| crystal | system | functional | remark | reaction energy from the separated reactants to the adsorbed products [eV] |
|---|---|---|---|---|
| amorphous HfO2 surface bearing 6.7 OH groups per nm² | reaction Hf(NMe2)4 → HfC8H24N4(H)* (in which the surface's O-H bond parts, with what it took from the surface in brackets; Hf(NMe2)4 = tetrakis(dimethylamido)hafnium) at a full inhibitor layer of imidazole (bound by imidazole + OH* → C3H3N2* + H2O; 3.3 per nm²), 1.19 nm² supercell | optB88-vdW//r2SCAN+rVV10 | not checked against measurements; one patch of a glass that a learned potential made | -2.22 |
| pristine (100) surface of TiN | reaction Ru(tmm)(CO)3 → Ru(tmm)(CO)2* + CO* (Ru(tmm)(CO)3 = tricarbonyl(trimethylenemethane)ruthenium) at a full inhibitor layer of diethyl disulfide (bound by Et2S2 → 2 C2H5S*; 2.8 per nm²), less one molecule per cell,, 1.78 nm² supercell | rev-vdW-DF2//r2SCAN+rVV10 | not checked against measurements; other bonds change too | 1.00 |